DFT results

monoclinic LiCdCoF$_6$ (space group #15)
functional: r2SCAN+U
calculated energy gap: 2.25 eV

cubic rubidium iodide (space group #216)
functional: HSE
calculated energy gap: 4.75 eV
lab value: RbI (rocksalt, Fm-3m): band gap 6.1 eV

trigonal CaMn$_2$P$_2$ (space group #164)
functional: HSE
calculated energy gap: 0.78 eV

tetragonal NaLa$_5$S$_8$ (space group #82)
functional: r²SCAN
calculated energy gap: 2.34 eV

monoclinic Ba$_2$MnIF$_5$ (space group #11)
functional: r²SCAN
calculated energy gap: 4.11 eV

CuSc3SiS7 (space group P63)
functional: r2SCANh
calculated energy gap: 2.52 eV

orthorhombic TiVO$_4$ (space group #44)
functional: r2SCAN+rVV10
calculated energy gap: 0.00 eV

Cs2PdI4 (space group P4/mmm)
functional: DD-r2SCANH with spin-orbit coupling
calculated energy gap: 2.93 eV

Cs2GeTe3 (space group C2/m)
functional: HSE
calculated energy gap: 1.33 eV

rhombohedral zinc indium sulfide (space group #160)
functional: HSEsol
calculated energy gap: 1.11 eV
lab value: band gap 2.86 eV (300 K, direct, allowed, optical)

Gd5Pd2 (space group C2/c)
functional: r²SCAN
calculated energy gap: 0.00 eV

cubic cesium manganese bromide (space group #221)
functional: r2SCAN+U
calculated energy gap: 3.44 eV